Calculated properties

With r2SCAN+rVV10, we obtain for triclinic PtSnSe$_3$ (space group No. 1) (Cm ordering) (remark: doubtful: two programs disagree under rev-vdW-DF2) an energy per atom referenced to the C2/m atomic arrangement of 57.79 meV atom⁻¹.
With r2SCAN+D3(BJ), we obtain for Hf3PtSe8 (space group P-1) (P-1 order) (remark: doubtful: it includes the strain energy of another functional's geometry) an energy per atom referenced to the C2/m atomic arrangement of 26.67 meV atom⁻¹.